Crystal & Symmetry & Theory & Elastic modulus C44 [GPa] & Polycrystalline Poisson's ratio ν (Hill average) & Longitudinal wave velocity of the polycrystalline aggregate [km s⁻¹] & Transverse acoustic velocity vT in polycrystalline form [km s⁻¹] & Debye temperature from elastic wave velocities [K] \\
\hline
tetragonal Ti4FeAu & P4/mmm & SevenNet-0 (machine-learned potential) & 39.79 & 0.405 & 4.837 & 1.936 & 261.0 \\